Computed values

[r²SCAN] Ga2AlSb2As (C2221): density ρ = 5.008 g/cm³, mean nearest-neighbour distance = 2.540 angstrom, lattice constant a = 5.996 angstrom, b-axis lattice constant = 17.90 angstrom, c-axis lattice parameter = 5.990 angstrom, mean Sb-site bond distance (CN = 4) = 2.647 angstrom
[HSE] Sc3AlGaN5 (Imm2, orthorhombic): density ρ = 4.793 g/cm³, mean nearest-neighbour distance = 2.139 angstrom, lattice constant a = 3.078 angstrom, b-axis lattice constant = 4.420 angstrom, c-axis lattice parameter = 15.36 angstrom, mean Al-site bond distance (CN = 6) = 2.142 angstrom
[GGA-PBEsol] NaEuAg2Cu2Ge4 (C222, orthorhombic): density ρ = 7.237 g/cm³, mean nearest-neighbour distance = 2.631 angstrom, lattice constant a = 5.983 angstrom, b-axis lattice constant = 10.50 angstrom, c-axis lattice parameter = 5.907 angstrom, mean Na-site bond distance (CN = 16) = 3.292 angstrom
[r²SCAN] Cd4MnS4Se (I-4, tetragonal), ferromagnetic (101) planes stacked antiferromagnetically: density ρ = 4.667 g/cm³, mean nearest-neighbour distance = 2.496 angstrom